DFT results

CsCl-type RhIn (Pm-3m) / SOGGA / density of states within about 0.4 eV of the Fermi level: 0.514 states/eV per atom
tetragonal TaCu2Al (P4/mmm), (110) facet, 8.1 Å thick film / PBEsol / work function: 4.4 eV
Ti2Pd, (101) thin film, about 12 Å thick, with hafnium in place of the outermost titanium / WC / density of states within about 0.2 eV of the Fermi level: 0.887 states/eV per atom
rhombohedral SrPdF6 (R-3m) / r2SCAN+rVV10 / volume: 13 Å³/atom
rhombohedral Sc8C3N (R-3m), point defect V_Sc⁰ (next to 3 C), 24-atom supercell, referenced to the pure elements / PET-MAD-S 1.6 (machine-learned potential) / defect formation energy: 3.9 eV
MoVC2, (10-10) film, about 10 Å thick, with B for the outermost C / PBEsol / mean distance to the nearest neighbour: 2.059 Å / height between the outermost atoms: 8.936 Å / distance from a replaced site to the nearest atom of the rest of the film: 2.111 Å
monoclinic ordered Cd0.75Hg0.25Se (Pm), point defect Au_Cd (site 1 of 3), 1/12 substitution / r²SCAN / lattice constant a: 7.096 Å / lattice constant b: 4.337 Å / lattice constant c: 7.489 Å / mean distance from the doped site to its 4 nearest neighbours: 2.592 Å / change in volume per atom: -0.794 %
tetragonal ordered Sc0.75In0.25N (I4/mmm) / PBEsol / volume: 11 Å³/atom